First-principles data

Q: What does LDA give for Ti2Fe3Al (space group P4/mmm, no. 123) (constrained to the V2Fe3Al lattice) (remark: doubtful: the average over energy may be far from the value at the Fermi level itself, and can even change the other way)?
A: The near-Fermi-level density of states (DOS, window half-width ≈ 0.2 eV) is 0.809 states/eV per atom.

Task: estimate the r2SCAN+rVV10 result for RhCo2Cu2Al (space group Imm2, no. 44) (remark: doubtful: the average over energy may be far from the value at the Fermi level itself, and can even change the other way).
Answer: near-Fermi-level density of states (DOS, window half-width ≈ 0.2 eV) 0.697 states/eV per atom

Task: estimate the r2SCAN result for Ti2NbAl5 (space group I4/mmm).
Answer: near-Fermi-level density of states (DOS, window half-width ≈ 0.2 eV) 0.570 states/eV per atom, modulus of rigidity (Hill average) 85.01 GPa, modulus of elasticity (Hill average) 208.8 GPa, elastic stiffness coefficient c11 201.0 GPa, elastic stiffness coefficient c12 101.4 GPa and elastic stiffness coefficient c13 82.91 GPa

Task: estimate the LDA result for SiC (space group P-4m2) (+1% biaxial strain in the (001) plane).
Answer: near-Fermi-level density of states (DOS, window half-width ≈ 0.2 eV) 0.260 states/eV per atom, strain energy Es 2.001 meV/atom and average in-plane stress (σxx + σyy)/2 (tensile > 0) 2.882 GPa

Q: What does PBEsol give for IrPd3 (space group Pm-3m, no. 221)?
A: The near-Fermi-level density of states (DOS, window half-width ≈ 0.2 eV) is 1.392 states/eV per atom.

Task: estimate the HSE06 result for Ta2CrZn (space group P4/mmm).
Answer: near-Fermi-level density of states (DOS, window half-width ≈ 0.2 eV) 0.225 states/eV per atom, average Fermi velocity 3.442 10⁵ m/s, modulus of rigidity (Hill average) 90.42 GPa, modulus of elasticity (Hill average) 235.1 GPa, elastic stiffness coefficient c11 346.9 GPa and elastic stiffness coefficient c12 126.3 GPa

Task: estimate the HISS result for Mg4Pt2PdIn (space group R-3m) (on the lattice of Mg4Pt2PdAg).
Answer: near-Fermi-level density of states (DOS, window half-width ≈ 0.2 eV) 0.273 states/eV per atom

Q: What does PBEsol give for LaNiGa3 (space group I4mm, no. 107) (-0.75% uniaxial deformation along [001])?
A: The near-Fermi-level density of states (DOS, window half-width ≈ 0.2 eV) is 0.491 states/eV per atom, the strain energy Es is 0.387 meV/atom and the uniaxial stress (+ tensile, − compressive) is -0.710 GPa.